Formula & Space group & System & Functional & Remark & Highest zone-center phonon frequency [cm⁻¹] \\
\hline
As4BeCdGe2 & I-42m & with the lattice vectors of BeZnGe2As4 & GGA-PBEsol & without LO-TO splitting & 562 \\
In3PSb2 & I-4m2 & - & HSE & without LO-TO splitting & 282 \\
AlNbO4 (aluminum orthoniobate) & F-43m & with the lattice vectors of GaNbO4 & MACE-MPA-0 (machine-learned potential) & without LO-TO splitting & 863 \\
O8PdSrV2 & P-3 & - & r2SCAN+D3(BJ)-ATM & without LO-TO splitting & 958 \\
ScPdCuGe2 & I-4m2 & - & GGA-PBEsol & without LO-TO splitting & 307 \\
CoNbRuSi2 & I-4m2 & - & PET-OMat-S (machine-learned potential) & without LO-TO splitting & 553 \\
Ba2O5Sc2 & P4/mmm & at 9 GPa & GGA-PBEsol & without LO-TO splitting & 800 \\
YB6 (yttrium hexaboride) & Pm-3m & - & DFT-LDA & without LO-TO splitting & 1391 \\
TiCu2Co2 & I4/mmm & - & GGA-PBEsol & without LO-TO splitting & 267 \\
AlCu2Ni & P4/mmm & - & EAM (force field) & without LO-TO splitting & 301 \\
LaO8Ta2Y & P2 & - & SevenNet-0+D3(BJ) (machine-learned potential) & without LO-TO splitting & 780 \\
PbNb2O6 & C2/m & - & GGA-PBEsol & without LO-TO splitting & 819 \\